DFT results

Crystal; Symmetry; Case; measured; Theory; Remark; Result
ordered Ga0.75Al0.25As0.5Sb0.5; Cmm2, orthorhombic; -; -; vdW-DF-cx; doubtful: the gap is so narrow that the bands may be crossed or inverted; computed lowest direct band-gap energy E_dir 0.058 eV
MgCaO2; Pmmn, orthorhombic; -; -; B3PW91; -; computed lowest direct band-gap energy E_dir 6.249 eV
Si2CN4; Aea2; +1.5% shear strain between [001] and [100]; -; GW (G0W0 from r2SCAN); -; computed lowest direct band-gap energy E_dir 6.857 eV
Cs5H3F2; C2/m, monoclinic; -; -; HSE06 hybrid DFT; -; computed lowest direct band-gap energy E_dir 3.902 eV
ordered InPSTe2.5Se0.5; P1, triclinic; -0.5% [010] uniaxial strain; -; DD-RSH-CAM; -; computed lowest direct band-gap energy E_dir 1.533 eV
HfNb3O6; R-3, rhombohedral; -; -; DFT-LDA; -; computed lowest direct band-gap energy E_dir 1.167 eV
MgBe2Zn2Se5; R3m, rhombohedral; -; -; GW (G0W0 from r2SCAN); -; computed lowest direct band-gap energy E_dir 3.467 eV
NaGaGeBrCl5; P1, triclinic; -; -; HSE06 hybrid DFT; -; computed lowest direct band-gap energy E_dir 3.813 eV
ordered Zn0.2Hg0.8Se0.4Te0.6; I-4m2, tetragonal; lattice fixed to that of CdHg4Se2Te3; -; HISS; -; computed lowest direct band-gap energy E_dir 0.411 eV
B3 beryllium telluride; -; (111) in-plane biaxial strain of +1.5%, no out-of-plane cell relaxation; unstrained BeTe (zinc blende, F-43m): smallest direct gap = 4.1 eV (300 K, optical reflection); DFT (PBEsol); -; computed lowest direct band-gap energy E_dir 3.469 eV
GaAlN2; R-3m; +1.5% uniaxial strain along [0001]; -; B1WC; -; computed lowest direct band-gap energy E_dir 3.700 eV
Ge3TiO8; Pmmm; -; -; DD-RSH-CAM; -; computed lowest direct band-gap energy E_dir 4.513 eV
TlCdRhCl6; P312, trigonal; (10-10) biaxial strain, ε = -0.5%; -; HISS+SOC; -; "computed lowest direct band-gap energy E_dir 4.002 eV; strain-induced change in total energy 0.139 meV per atom; half-trace of the in-plane stress tensor (compression negative) -0.154 GPa"
Tl2CdF4; I4/mmm, tetragonal; -; -; HSEsol; -; "computed lowest direct band-gap energy E_dir 4.730 eV; harmonic average of the effective mass of holes over crystal directions 1.664 m₀"
MgCu2SnSe4; I-4, tetragonal; [110]–[001] shear strain: +3%; -; B3LYP; -; computed lowest direct band-gap energy E_dir 1.207 eV
MgZn2S3; P3m1; on the lattice of MgCd2S3; -; CAM-B3LYP; -; computed lowest direct band-gap energy E_dir 5.353 eV